Within r2SCAN+rVV10//rev-vdW-DF2, solid C4H14N2Si2 (SMILES CN(C)N1[SiH2]CC[SiH2]1) (molecular crystal, space group P21/c, 4 formula units per primitive cell) (remark: the same calculation in rev-vdW-DF2 missed its lab check on differences between like compounds) is found to have a vibrationless sublimation energy Δ_subE at 0 K of 76.1 kJ mol⁻¹ and a ΔH_sub(298 K) of 71.4 kJ mol⁻¹.

Within r2SCAN+rVV10//rev-vdW-DF2, Mo(C5H5)(CO)3H as a crystalline solid (molecular crystal, space group P21/c, 4 formula units per primitive cell) (remark: the same calculation in rev-vdW-DF2 missed its lab check on differences between like compounds) is found to have a vibrationless sublimation energy Δ_subE at 0 K of 91.4 kJ mol⁻¹ and a ΔH_sub(298 K) of 86.1 kJ mol⁻¹.

Within r2SCAN+rVV10//rev-vdW-DF2, the sublimation Cu3(C5H7N2)3(s) → Cu3(C5H7N2)3(g) (C5H7N2 has SMILES Cc1cc(C)[n-]n1) (molecular crystal, space group P-1, 2 formula units per primitive cell) (remark: the same calculation in rev-vdW-DF2 missed its lab check on differences between like compounds) is found to have a vibrationless sublimation energy Δ_subE at 0 K of 207.6 kJ mol⁻¹ and a heat of sublimation at 298 K (approximated as static energy − 2RT) of 202.6 kJ mol⁻¹.

the sublimation Nb4F20(s) → Nb4F20(g) (molecular crystal, space group C2/m, 1 formula unit per primitive cell) was studied in r2SCAN+rVV10//rev-vdW-DF2 (remark: the same calculation in rev-vdW-DF2 missed its lab check on differences between like compounds), where its vibrationless sublimation energy Δ_subE at 0 K equals 165.6 kJ mol⁻¹ and its ΔH_sub(298 K) equals 161.0 kJ mol⁻¹.

the sublimation Al2(OSiMe3)2Cl4(s) → Al2(OSiMe3)2Cl4(g) (molecular crystal, space group P21/c, 2 formula units per primitive cell) was studied in rev-vdW-DF2 (remark: this method missed its lab check on differences between like compounds; this functional's sublimation energies depend on the pseudopotentials), where its vibrationless sublimation energy Δ_subE at 0 K equals 113.4 kJ mol⁻¹, its ΔH_sub(298 K) equals 108.6 kJ mol⁻¹, its energy cost of breaking up the lattice into free molecules without geometry relaxation equals 115.9 kJ mol⁻¹ and its energy of the gas-phase optimised molecule relative to the isolated molecule in its crystal conformation equals -2.6 kJ mol⁻¹.

solid Sn(iPr-amd)2 (molecular crystal, space group Pbca, 8 formula units per primitive cell) was studied in r2SCAN-D4//rev-vdW-DF2 (remark: the same calculation in rev-vdW-DF2 missed its lab check on differences between like compounds), where its vibrationless sublimation energy Δ_subE at 0 K equals 112.9 kJ mol⁻¹, its ΔH_sub(298 K) equals 108.8 kJ mol⁻¹ and its static sublimation energy (D4 dispersion term only) equals 77.1 kJ mol⁻¹.

the sublimation Ga2(C8H15N2)2(Et)4(s) → Ga2(C8H15N2)2(Et)4(g) (C8H15N2 has SMILES CCC(C)N=C1CCC[N-]1) (molecular crystal, space group P21/c, 2 formula units per primitive cell, hypothetical packing copied from the Al analogue) was studied in rev-vdW-DF2 (remark: this method missed its lab check on differences between like compounds; this functional's sublimation energies depend on the pseudopotentials), where its vibrationless sublimation energy Δ_subE at 0 K equals 164.3 kJ mol⁻¹, its ΔH_sub(298 K) equals 161.6 kJ mol⁻¹, its energy cost of breaking up the lattice into free molecules without geometry relaxation equals 169.9 kJ mol⁻¹ and its energy of the gas-phase optimised molecule relative to the isolated molecule in its crystal conformation equals -5.5 kJ mol⁻¹.

Within r2SCAN-D4//rev-vdW-DF2, solid Ir(C15H27Si)(C6H10) (C15H27Si has SMILES Cc1c(C)c([Si](C)(C)C(C)(C)C)[c-](C)c1C, C6H10 has SMILES C=C(C)C(=C)C) (molecular crystal, space group P-1, 2 formula units per primitive cell, hypothetical packing copied from the Rh analogue) (remark: the same calculation in rev-vdW-DF2 missed its lab check on differences between like compounds) is found to have a vibrationless sublimation energy Δ_subE at 0 K of 113.9 kJ mol⁻¹, a heat of sublimation at 298 K (approximated as static energy − 2RT) of 108.9 kJ mol⁻¹ and a static sublimation energy (D4 dispersion term only) of 81.5 kJ mol⁻¹.

the sublimation 1/2 Ti2(C6H18N4Si)2(NMe2)4(s) → TiC10H30N6Si(g) (C6H18N4Si has SMILES CN(C)[Si]([N-2])(N(C)C)N(C)C) (molecular crystal, space group P-1, 1 formula unit per primitive cell) was studied in PBE0-D4//rev-vdW-DF2 (remark: the same calculation in rev-vdW-DF2 missed its lab check on differences between like compounds), where its vibrationless sublimation energy Δ_subE at 0 K equals 294.0 kJ mol⁻¹ and its ΔH_sub(298 K) equals 289.9 kJ mol⁻¹.

the sublimation Sm(C2H12B2N)3(s) → Sm(C2H12B2N)3(g) (C2H12B2N has SMILES [BH3-][N+]([BH3-])(C)C) (chain structure, space group P21/c, 4 formula units per primitive cell) was studied in rev-vdW-DF2 (remark: this method missed its lab check on differences between like compounds; this functional's sublimation energies depend on the pseudopotentials), where its vibrationless sublimation energy Δ_subE at 0 K equals 137.1 kJ mol⁻¹ and its heat of sublimation at 298 K (approximated as static energy − 2RT) equals 132.1 kJ mol⁻¹.

Within rev-vdW-DF2, solid Ru(C5H4Me)(CO)2I (molecular crystal, space group P-1, 2 formula units per primitive cell) (remark: this method missed its lab check on differences between like compounds; this functional's sublimation energies depend on the pseudopotentials) is found to have a vibrationless sublimation energy Δ_subE at 0 K of 104.7 kJ mol⁻¹, a ΔH_sub(298 K) of 99.8 kJ mol⁻¹, an energy cost of breaking up the lattice into free molecules without geometry relaxation of 107.9 kJ mol⁻¹ and an energy of the gas-phase optimised molecule relative to the isolated molecule in its crystal conformation of -3.2 kJ mol⁻¹.

Within PBE0-D4//rev-vdW-DF2, solid Zr(C9H19O4Si2)2(OSiMe3)2 (C9H19O4Si2 has SMILES C[Si](C)(C)OC(=O)C=C([O-])O[Si](C)(C)C) (molecular crystal, space group C2/c, 2 formula units per primitive cell) (remark: the same calculation in rev-vdW-DF2 missed its lab check on differences between like compounds; the volume may be wrong, to judge by measurements) is found to have a vibrationless sublimation energy Δ_subE at 0 K of 156.5 kJ mol⁻¹, a ΔH_sub(298 K) of 151.8 kJ mol⁻¹ and a static sublimation energy (D4 dispersion term only) of 193.4 kJ mol⁻¹.